Calculated properties

amorphous InGaZnO4, O atom (neighbours Ga at 1.88 Å (which has 4 O), Zn at 1.99 Å (4 O), Zn at 2.11 Å (4 O), In at 2.26 Å (5 O); 1.75 Å from the defect) at an O vacancy (charge +2; the missing O was bonded to 1 In and 2 Zn; nearest metals In at 2.2 Å, Zn at 2.4 Å, Zn at 2.5 Å, Ga at 2.7 Å and Ga at 2.8 Å) | LAK on r2SCAN geometries (remark: such values missed their lab check; a learned potential made the glass) | ¹⁷O NMR quadrupolar coupling parameter C_Q: -2.47 MHz | quadrupole asymmetry parameter η: 0.36